[revPBE] alpha-FeP₄ in P2₁/c: unit cell dimension a = 4.643 Å, lattice constant b = 13.757 Å, cell length c = 7.056 Å, unit-cell angle β = 101.48 deg